Calculated properties

AM05 run on ordered CaSi0.25Ge1.75 (R3m) (remark: doubtful: it includes the strain energy of another functional's geometry) finished: ΔE_mix vs. R-3m CaSi2 and R-3m CaGe2 = 4.364 meV/atom
GGA-PBEsol run on L12 Fe3Pt (Pm-3m), (111) surface, 4.3 Å film (remark: doubtful: it includes the strain energy of another functional's geometry) finished: specific surface energy = 2.27 J/m²